Calculated properties

When the reaction Hf(SCH3)2* + 2 F* → Hf vacancy + HfF2(SCH3)2(g) at a top Hf atom (originally bonded to 6 F; already out on the surface, 6.3 Å from its lattice site) on fluorinated monoclinic HfO2(-111), with 18.3 F per nm² (in a rebuilt form of the surface, 1.31 nm² cell) is calculated with ωB97M-V//r2SCAN+rVV10 (remark: not checked against measurements; includes a rearrangement of the surface; the surface has many rebuilt forms, and lower ones may exist; the surface is metastable, as it has a lower form), the desorption energy of the etching product is 3.64 eV.